Computed values

Task: estimate the DFT (PBEsol) result for Ge9Si7 [Pm] (+1.2% biaxial strain in the (100) plane).
Answer: cell parameter a 6.763 angstrom, b-axis lattice constant 3.984 angstrom, c-axis length 13.06 angstrom, mass density 4.013 g/cm^3, ⟨d_NN⟩ 2.403 angstrom and minimum distance from Si to its nearest neighbors 2.372 angstrom